First-principles data

## silicon-I, As–Si complex (As_Si–Si_i), total spin moment of 1 μB in the +2 charge state and 0 μB in the +1 charge state, with a metastable structure in the +1 charge state
HISS results
remark: one charge is never the lowest (negative U); it has rearranged away from the named sites; the pair isn't bound at some charges; this method missed its lab check
transition level above valence band (+2/+1): 0.58 eV
transition level below conduction band (+2/+1): 0.84 eV

## (0001)-oriented beta-Si3N4 with surface concentrations of 6.0 NH2/nm2 and 6.0 NH/nm2, reaction N-H* + In(NMe2)3 → N-In(NMe2)2* + HNMe2 (first ligand exchange), slab area 1.50 nm² per cell
r2SCAN+rVV10 results
remark: charges from the smooth valence density
Bader charge of the reacting H atom at the transition state: 0.48 e
Bader charge of the reacting In atom at the transition state: 1.61 e

## amorphous In-Ga oxide (In:Ga = 3:1), In atom (neighbours O at 2.06, 2.08, 2.10, 2.16 and 2.32 Å; nearest metal In at 3.22 Å), defect-free, quenched sample 6
HSE06 ΔSCF on r2SCAN geometries results
remark: not checked against measurements; a learned potential made the glass
core-level In 3d binding-energy shift (relative to its element's mean in the defect-free film): -0.22 eV

## monoclinic hafnium oxide (P2_1/c), Y–H complex (Y_Hf–H_i), lowest-energy configuration for each charge state
hybrid DFT (HSE06) results
remark: the supercell may bias an open shell's anisotropy; not checked against measurements
change in formation energy at a hydrostatic volume change of -1.5% (charge +1, Fermi level at the valence band top): 123 meV
change in formation energy at a hydrostatic volume change of +1.5% (charge +1, Fermi level at the valence band top): -158 meV
change in formation energy at -2% biaxial strain in the (001) plane (charge +1, Fermi level at the valence band top): 325 meV
change in formation energy at +2% biaxial strain in the (001) plane (charge +1, Fermi level at the valence band top): -355 meV
change in formation energy at -1% strain under uniaxial stress along [100] (charge +1, Fermi level at the valence band top): 34 meV
change in formation energy at +1% strain under uniaxial stress along [100] (charge +1, Fermi level at the valence band top): -48 meV

## amorphous oxide with a metal composition of In:Ga:Zn = 3:1:1, O atom (bonded to 2 In and 1 Ga; 3.68 Å from the defect) at an O vacancy with one H 3.6 Å away (charge -1; as H on metal; the missing O was bonded to 3 In; the metals nearest to the vacant site are Ga at 1.7 Å, In at 1.7 Å, In at 2.3 Å, In at 3.1 Å and In at 3.1 Å)
LAK on r2SCAN geometries results
remark: such values missed their lab check; a learned potential made the glass; it may ionize in a larger cell; metals trap two of the electrons, and in HSE06 such forms are almost never as stable as charge +1
quadrupole coupling C_Q of ¹⁷O: 4.57 MHz

## reaction Ru(CH3C(O)CHC(CH2)O)(acac)* → Ru(acac)* + CH3C(O)CHC(CH2)O* on Al/Ru-terminated RuAl(110), acac: acetylacetonate
optB88-vdW//rev-vdW-DF2 results
remark: the same calculation in rev-vdW-DF2 missed its lab check; DFT didn't follow the whole path
activation barrier from the adsorbed reactant: 1.27 eV

## amorphous Ga-Zn oxide (Ga:Zn = 1:5), O atom (of a hydroxyl; neighbours Zn at 1.99 Å (which has 4 O), Zn at 1.99 Å (4 O), Zn at 2.03 Å (4 O); H at 0.966 Å; 0.97 Å from the defect) at an O vacancy holding two H (charge +2; as one H on metal and a hydroxyl; the missing O was bonded to 2 Ga and 1 Zn; nearest metals Ga at 1.7 Å, Zn at 2.0 Å, Ga at 2.9 Å, Zn at 3.0 Å and Ga at 3.3 Å)
r2SCAN ΔSCF results
remark: a learned potential made the glass; without the cell's charged background, about 0.2 eV higher per unit of positive charge
core-level O 1s binding-energy shift (relative to its element's mean in the defect-free film): 2.07 eV

## non-crystalline In2O3, O atom (bonded to 4 In at 2.08 to 2.28 Å) (the higher in coupling of 2 such), defect-free, melt-quenched sample 7
HSE06 on r2SCAN geometries results
remark: such values missed their lab check; a learned potential made the glass
quadrupole coupling C_Q of ¹⁷O: -2.26 MHz

## Si2Cl6(ads) → SiCl2SiCl3(ads) + Cl(ads) on clean Si-terminated ZrSi2(021), axes c < a < b
harmonic transition-state theory on RPBE//rev-vdW-DF2 results
remark: an adsorbed state has a lower form, perhaps behind a barrier; DFT didn't follow the whole path; the reactant is unbound in this method, so this means little
log10 of the forward rate constant in s⁻¹ (200 °C): 4.3
log10 of the forward rate constant in s⁻¹ (300 °C): 5.6
log10 of the forward rate constant in s⁻¹ (400 °C): 6.6

## Si on Hf's site near the interface of HfO2 on Si(001), interface 2 (bottom Si(001) face against a-HfO2), d = 6.2 Å into the HfO2, site bonded to 6 O atoms
TASK results
remark: one site in one model; shallow levels aren't counted; includes a wider rearrangement of the stack
stable charge across the gap of Si: 0.00 e

## gaseous Zr(NMe2), name: (dimethylamido)zirconium
binary-encounter-Bethe (BEB) theory on G0W0 levels//ωB97X-D3(BJ) results
remark: not checked against measurements; a ground state's spin is unsure
total electron-impact ionization cross section at 50 eV: 15.9 Å²
total electron-impact ionization cross section at 70 eV: 15.9 Å²
total electron-impact ionization cross section at 100 eV: 14.9 Å²
total electron-impact ionization cross section at 200 eV: 11.3 Å²
total electron-impact ionization cross section at 500 eV: 6.44 Å²
total electron-impact ionization cross section at 1000 eV: 3.87 Å²

## amorphous Ga-Zn-O with Ga:Zn = 5:1, O atom (bonded to 2 Ga and 1 Zn at 1.81 to 1.97 Å), defect-free, melt-quenched sample 8
DFT (r2SCAN) results
remark: such values missed their lab check; a learned potential made the glass
quadrupole coupling C_Q of ¹⁷O: 5.62 MHz
field-gradient asymmetry η: 0.47

## hydroxylated α-Al2O3(0001) surface with 15.3 bridging OH groups per nm², band of the symmetric N-C stretch of CH3 bonded to N (mixed with the bend of OH bonded to two Al; rock of CH3 bonded to N; one mode per cell) at the reacting site after the step O-H* + SiMe2(NMe2)2 → O-SiMe2(NMe2)* + HNMe2, supercell cross-section 1.4 nm²
rev-vdW-DF2 results
remark: the product may have lower forms
mean length of the stretching bonds: 1.461 Å

## arsenic dangling bond backed by two Ga atoms and one As atom, near an Al2O3/GaAs(001) (As-terminated) interface, 1.6 Å into the GaAs from interface 2, the lower As-terminated (001) face of GaAs against Al2O3, total charge 0, reaction: As-H + H′2 → As-H′ + HH′
DFT (r2SCAN) results
remark: one path at one site in one model; an end point may not be fully relaxed; more than one step, with one saddle converged; the path dips below its end; only H's modes are counted; not checked against measurements
zero-point correction to the forward barrier (with hydrogen): -0.097 eV
zero-point correction to the forward barrier (with deuterium): -0.068 eV
zero-point correction to the reverse barrier (with hydrogen): -0.097 eV
zero-point correction to the reverse barrier (with deuterium): -0.069 eV
zero-point correction to the reaction energy (with hydrogen): 0.001 eV
zero-point correction to the reaction energy (with deuterium): 0.000 eV

## SiH3SiHSiH3 adsorbed on Si-terminated CoSi2(111) precovered with 1.3 iPr-amd per nm², 1.49 nm² cell, iPr-amd: N,N'-diisopropylacetamidinate
r2SCAN+rVV10//rev-vdW-DF2 results
remark: the same calculation in rev-vdW-DF2 missed its lab check on clean surfaces; an adsorbed state may be short-lived; a bond is so stretched that an adsorbate may be little more than its pieces; the clean surface was searched harder than the layer; the clean surface's cell may differ in width
change in adsorption energy from the clean surface (positive if weaker): 0.98 eV

## zinc blende Al0.75Sc0.25N with Hf on 2.08% of the cation sites and C on 2.08% of the anion sites, stress-free, one quasi-random Al35Sc12HfCN47 cell
HSE06 on r2SCAN+rVV10 geometries results
remark: not checked against measurements
energy relative to the wurtzite phase: 110.5 meV per formula unit

## amorphous In3GaZn2O8 with an amorphous HfO2 overlayer, Hf atom (bonded to 6 O at 2.00 to 2.33 Å; 2.2 Å from the defect's centre; at the interface) at an O vacancy (charge +2; 0.1 Å into the amorphous HfO2 from the interface) in a stack
HSE06 ΔSCF results
remark: atoms' shifts narrowly missed their lab check; one small model of the interface; includes a wider rearrangement of the stack; atoms move off their sites; the frozen core made Hf's shifts 21% too large in test molecules
core-level Hf 4f binding-energy shift (relative to the same atom without the defect): 0.46 eV

## bilayer of BiTeBr (Br-Bi-Te from the bottom) on BiTeBr (Te-Bi-Br from the bottom) in AbC CbA stacking, anion positions in capital letters, lowest atomic plane first
rev-vdW-DF2 results
remark: not checked against measurements; sensitive to the choice of valence shells
energy relative to AbC AcB stacking: 78.04 meV per unit cell
interlayer spacing between the facing atomic planes: 3.723 Å

## trichromium silicide (Pm-3n), randomly distributed substitutional Si on Cr sites, 8% of Cr sites or 6.2 defects per 100 total sites, initial magnetic moments parallel
DFT-PBEsol results
mean size of an atom's magnetic moment: 0.00 μB
largest size of an atom's magnetic moment: 0.02 μB

## amorphous oxide with a metal composition of In:Ga:Zn = 1:3:6, O atom (bonded to 3 In and 1 Zn; 3.81 Å from the defect) at an O vacancy (charge 0; the missing O was bonded to 1 Ga and 3 Zn; nearest metals Zn at 1.5 Å, Ga at 1.6 Å, Zn at 2.0 Å, Zn at 2.7 Å and Zn at 3.5 Å)
LAK on r2SCAN geometries results
remark: such values missed their lab check; a learned potential made the glass
quadrupole coupling C_Q of ¹⁷O: 4.57 MHz

## first intermediate in the aqueous cleavage of the Si-Ge bond of SiH(GeH3)(OH)-GeH3 (a cluster model of SiGe) by HF2⁻ with NH4⁺, 3 further explicit waters, etchant at 1 mol/L, its parts already together, associative path; at this point: adduct
ωB97M-V/SMD//B3LYP-D4 results
Si-Ge Wiberg bond order (bond to the leaving group): 0.72
intrinsic atomic orbital charge on the central Si: 1.02 e
intrinsic atomic orbital charge on the leaving Ge: -0.04 e
Si-F Wiberg bond order (new bond): 0.38

## rutile tin dioxide (P4_2/mnm), Mn-for-Sn substitution, charge 0, spin 3/2, about D2h symmetry, nucleus: Sn with 6 O at 2.06 to 2.09 Å, 3.69 Å from the atom with the most spin, mean of 4 alike
PBEsol on HSE06 geometries results
remark: the isotropic part lacks core polarization
isotropic ¹¹⁹Sn hyperfine coupling a: -20.3 MHz
axial ¹¹⁹Sn hyperfine coupling b (A∥ = a + 2b): -0.92 MHz

## amorphous Ga-Zn-O with Ga:Zn = 1:1, Ga atom (bonded to 4 O; 3.69 Å from the defect) at an O vacancy (charge +2; the missing O was bonded to 1 Ga and 2 Zn; nearest metals Zn at 2.5 Å, Zn at 2.5 Å, Ga at 2.8 Å, Ga at 3.1 Å and Ga at 3.4 Å)
DFT (r2SCAN) results
remark: such values missed their lab check; a learned potential made the glass; includes a lasting rearrangement of the glass
quadrupole coupling C_Q of ⁷¹Ga: -11.2 MHz
field-gradient asymmetry η: 0.33

## Ge diffusion in bulk fcc Rh
RPBE results
remark: the same calculation in r2SCAN missed its lab check
energy of the substitutional Ge above the most stable state of Ge there: 0.00 eV
energy of the pair of substitutional Ge and a vacancy on Rh sites above the most stable state of Ge there: 1.49 eV